Task: estimate the r2SCAN+rVV10//rev-vdW-DF2 result for the reaction Ru(tmm)(CO)3* → Ru(tmm)(CO)2* + CO* on Ru(0001) precovered with 1.9 tmm per nm² (1.59 nm² cell, tmm: trimethylenemethane) (remark: the same calculation in rev-vdW-DF2 missed its lab check on clean surfaces' barriers).
Answer: E$_{TS}$ − E$_{IS}$, with the adsorbed reactant as initial state 0.09 eV and E$_{TS}$ relative to the gas-phase reactant -3.70 eV

Task: estimate the RPBE//rev-vdW-DF2 result for dissociation of adsorbed SiHCl$_{3}$ into SiCl$_{3}$* and H* on Si-terminated t-WSi$_{2}$(112) (tetragonal) (remark: the reactant is unbound in this method, so this means little).
Answer: E$_{TS}$ − E$_{IS}$, with the adsorbed reactant as initial state 0.64 eV

Q: What does rev-vdW-DF2 give for the decomposition of adsorbed HF to adsorbed atomic F and H on silicon-terminated IrSi(011) (b < a < c axis convention) (remark: this method missed its lab check)?
A: The E$_{TS}$ − E$_{IS}$, with the adsorbed reactant as initial state is 0.15 eV and the E$_{TS}$ relative to the gas-phase reactant is -0.17 eV.

Task: estimate the optB88-vdW//rev-vdW-DF2 result for the reaction Ti(CH3CH(CH2)CH3)Br3* → TiBr3* + CH3CH(CH2)CH3* on Al-terminated Al3Ti(110) (remark: the same calculation in rev-vdW-DF2 missed its lab check).
Answer: E$_{TS}$ − E$_{IS}$, with the adsorbed reactant as initial state 0.39 eV

Q: What does RPBE//rev-vdW-DF2 give for the decomposition step of surface-bound cyclic CH(SiCl$_{3}$)CHCHCHCH to cyclic CH(SiCl$_{2}$)CHCHCHCH plus adsorbed Cl on Ni/Si-terminated NiSi(111)?
A: The E$_{TS}$ − E$_{IS}$, with the adsorbed reactant as initial state is 1.30 eV and the E$_{TS}$ relative to the gas-phase reactant is 0.74 eV.

Q: What does rev-vdW-DF2 give for MoO$_{2}$F* dissociation to MoOF* + O* at the (321) surface of molybdenum (remark: this method missed its lab check)?
A: The E$_{TS}$ − E$_{IS}$, with the adsorbed reactant as initial state is 0.69 eV.

Q: What does rev-vdW-DF2 give for the reaction Ni(iPr-amd)2* → Ni(CH3CH(CH3)NC(CH3)NC(CH3)CH3)(iPr-amd)* + H* on Al/Ni-terminated NiAl(110) (iPr-amd: N,N'-diisopropylacetamidinate) (remark: this method missed its lab check)?
A: The E$_{TS}$ − E$_{IS}$, with the adsorbed reactant as initial state is 1.16 eV and the E$_{TS}$ relative to the gas-phase reactant is -0.91 eV.

Q: What does r2SCAN+rVV10//rev-vdW-DF2 give for the reaction SiHI3* → SiHI2* + I* on Si-terminated NiSi2(111) (remark: the same calculation in rev-vdW-DF2 missed its lab check; the saddle is mainly another motion than the bond's breaking)?
A: The E$_{TS}$ − E$_{IS}$, with the adsorbed reactant as initial state is 0.37 eV and the E$_{TS}$ relative to the gas-phase reactant is -0.32 eV.

Q: What does rev-vdW-DF2 give for the reaction SiI3* → SiI2* + I* on Ru/Si-terminated CsCl-type RuSi(110) (remark: this method missed its lab check)?
A: The E$_{TS}$ − E$_{IS}$, with the adsorbed reactant as initial state is 0.14 eV.

Q: What does RPBE//rev-vdW-DF2 give for the conversion of Ir(C$_{2}$H$_{4}$)* to C$_{2}$H$_{4}$* and Ir* on the iodine-covered (3.9 atoms/nm²) (111) face of iridium (in-plane cell area 1.03 nm²) (remark: DFT didn't follow the whole path)?
A: The E$_{TS}$ − E$_{IS}$, with the adsorbed reactant as initial state is 1.55 eV and the E$_{a}$ of the reverse step, with the products adsorbed apart as the reference is 0.75 eV.

Task: estimate the RPBE//rev-vdW-DF2 result for the reaction AlH2(N(CH3)2)* → AlH2* + N(CH3)2* on Al/Rh-terminated RhAl(110).
Answer: E$_{TS}$ − E$_{IS}$, with the adsorbed reactant as initial state 1.37 eV and E$_{TS}$ relative to the gas-phase reactant -1.16 eV

Q: What does RPBE//rev-vdW-DF2 give for the elementary step Ta(NH)F$_{4}$(ad) → TaF$_{4}$(ad) + NH(ad) on ε-TaN(10-11) terminated by N atoms?
A: The E$_{TS}$ − E$_{IS}$, with the adsorbed reactant as initial state is 0.75 eV.